Computed values

Sn2GeSi3N8 [R3m] / PET-MAD-S 1.6 (machine-learned potential) / formation energy from the elements: -0.4 eV/atom